DFT results

* Mo in Im-3m, -1.6% biaxial strain in the (110) plane: MEAM (force field) strain energy per atom 11.73 meV atom⁻¹, average in-plane normal stress (+ tensile, − compressive) -7.617 GPa
* hexagonal germanium dioxide, (0001) plane strained biaxially by -3%: DFT (PBEsol) strain energy per atom 5.400 meV atom⁻¹, average in-plane normal stress (+ tensile, − compressive) -2.201 GPa
* zinc-blende SiGe, +2.4% biaxial strain in (110), no Poisson relaxation: DFT (PBEsol) strain energy per atom 14.42 meV atom⁻¹, average in-plane normal stress (+ tensile, − compressive) 4.401 GPa
* wurtzite gallium arsenide, (11-20) plane strained biaxially by -3%: Tersoff (force field) strain energy per atom 16.93 meV atom⁻¹, average in-plane normal stress (+ tensile, − compressive) -3.864 GPa
* alpha-Bi2SeO5 in Aem2, (100) plane strained biaxially by -1.6%: PET-OMat-S+D3(BJ) (machine-learned potential) strain energy per atom 3.135 meV atom⁻¹, average in-plane normal stress (+ tensile, − compressive) -1.921 GPa
* Ca4AsSbO in I4mm, (100) plane strained biaxially by -0.8%: MACE-MPA-0 (machine-learned potential) strain energy per atom 0.938 meV atom⁻¹, average in-plane normal stress (+ tensile, − compressive) -0.763 GPa
* 1T-tin disulfide, +1.5% shear, axes [0001] and [11-20]: r2SCAN+D3(BJ) strain energy per atom 0.151 meV atom⁻¹, shearing stress (τ) 0.140 GPa
* wurtzite boron phosphide, (0001) plane strained biaxially by -2%: DFT (LDA) strain energy per atom 14.91 meV atom⁻¹, average in-plane normal stress (+ tensile, − compressive) -10.65 GPa